Simulation summary

At the PBE level, a bismuth phosphide(11$\bar{2}$0) slab (space group R3m) (10.2 Å film) (remark: doubtful: it includes the strain energy of another functional's geometry) shows a surface energy of 0.43 J/m2.

At the PET-OMAD-S (machine-learned potential) level, the (110) surface of BeZnO2 (space group I-42d) (6.1 Å film) shows a surface energy of 1.25 J/m2.

At the SevenNet-l3i5 (machine-learned potential) level, a cotunnite-type strontium hydride(001) slab (14.4 Å film) shows a surface energy of 0.44 J/m2.

According to PBE+D3(BJ), the (001) surface of LiSbS2 (space group C2/c) (5.5 Å film) (remark: doubtful: it includes the strain energy of another functional's geometry) has a surface energy of 0.51 J/m2.

At the PBEsol level, a titanium aluminide(110) slab (space group Pmmm) (7.1 Å film) shows a surface energy of 1.58 J/m2.

According to PBEsol, a WCu(110) slab (space group P4/mmm) (11.2 Å film) (remark: doubtful: it includes the strain energy of another functional's geometry) has a surface energy of 2.86 J/m2.

According to PET-OMat-S (machine-learned potential), a barium monosilicide(100) slab (space group Cmcm) (5.0 Å film) has a surface energy of 0.49 J/m2.

At the LDA level, a TaNbAsP(100) slab (space group Imm2) (10.0 Å film) shows a surface energy of 2.83 J/m2.

At the PET-OMAD-S (machine-learned potential) level, a MoPt$_2$(001) slab (space group Immm) (8.3 Å film) shows a surface energy of 2.40 J/m2.

At the PET-OMat-S (machine-learned potential) level, a LaMn$_2$Si$_2$(101) slab (space group I4/mmm) (7.4 Å film) shows a surface energy of 1.53 J/m2.

According to r2SCAN, the (11-20) surface of NaFeO2 (space group R-3m) (7.1 Å film) (remark: doubtful: it includes the strain energy of another functional's geometry) has a surface energy of 0.90 J/m2.

According to PBEsol, a SrPbF$_4$(11$\bar{2}$0) slab (space group R$\bar{3}$m) (6.2 Å film) has a surface energy of 0.45 J/m2.

At the PBEsol level, the (001) surface of eta-AuSn4 (space group Ccce) (13.0 Å film) shows a surface energy of 0.61 J/m2.

At the PBE level, a GdScSi$_2$(110) slab (space group Amm2) (8.4 Å film) shows a surface energy of 1.10 J/m2.

At the PBE level, the (100) surface of TaVO5 (space group Pmn21) (9.4 Å film) shows a surface energy of 0.56 J/m2.

At the PBEsol level, a TaSiAs(100) slab (space group P4/nmm) (5.2 Å film) shows a surface energy of 2.24 J/m2.

At the PET-OMat-S (machine-learned potential) level, a niobium nitride(110) slab (space group I4$_1$md) (4.1 Å film) shows a surface energy of 2.44 J/m2.

At the PET-OMAD-S+D3(BJ) (machine-learned potential) level, the (11-20) surface of GaInO3 (space group R3c) (7.9 Å film) shows a surface energy of 1.62 J/m2.

At the PBE level, a PdSn$_4$(001) slab (space group Ccce) (6.5 Å film) shows a surface energy of 0.57 J/m2.

According to MACE-MPA-0 (machine-learned potential), the (001) surface of NaMnF4 (space group P21/c) (5.6 Å film) has a surface energy of 0.39 J/m2.

According to SCAN, a cesium iodide(110) slab (space group Fm$\bar{3}$m) (5.4 Å film) (remark: doubtful: it includes the strain energy of another functional's geometry) has a surface energy of 0.15 J/m2.

According to r2SCAN+D4, the (11-20) surface of wurtzite MgO (space group P63mc) (9.9 Å film) has a surface energy of 1.63 J/m2. Measurements on MgO (Fm-3m) find a mean surface energy of 1 J/m² (298 K, in vacuum or inert gas).

At the revPBE+D3(BJ) level, a cupric oxide(101) slab (space group P4$_2$/mmc) (10.2 Å film) (remark: doubtful: it includes the strain energy of another functional's geometry) shows a surface energy of 1.19 J/m2.

According to r2SCAN, a MgZn2-type BaMg$_2$(10$\bar{1}$0) slab (16.8 Å film) (remark: doubtful: it includes the strain energy of another functional's geometry) has a surface energy of 0.48 J/m2.

According to PBE, the (10-10) surface of Zr2CAl MAX phase (space group P63/mmc) (8.5 Å film) (remark: doubtful: it includes the strain energy of another functional's geometry) has a surface energy of 2.22 J/m2.

According to PBEsol, a PdNiGeSi(100) slab (space group Pmn2$_1$) (6.9 Å film) has a surface energy of 1.63 J/m2.

According to LDA, an ordered Mg$_{0.75}$Zn$_{0.25}$O(100) slab (space group I4/mmm) (6.4 Å film) (remark: doubtful: it includes the strain energy of another functional's geometry) has a surface energy of 1.35 J/m2.

According to LDA, the (010) surface of Zr2Ti2VN5 (space group Imm2) (6.5 Å film) (remark: doubtful: it includes the strain energy of another functional's geometry) has a surface energy of 1.69 J/m2.

At the WC level, a BiSbSeTe$_2$(010) slab (space group Cm) (4.2 Å film) (remark: doubtful: it includes the strain energy of another functional's geometry) shows a surface energy of 0.34 J/m2.

At the PBE level, a C40 tantalum disilicide(0001) slab (space group P6$_2$22) (8.8 Å film) shows a surface energy of 2.33 J/m2.

According to r2SCAN+SOC, a ZrTiN(100) slab (space group Cmmm) (10.4 Å film) (remark: doubtful: it includes the strain energy of another functional's geometry) has a surface energy of 2.09 J/m2.

According to PBE, the (10-10) surface of wurtzite ZnO (space group P63mc) (8.5 Å film) has a surface energy of 0.84 J/m2.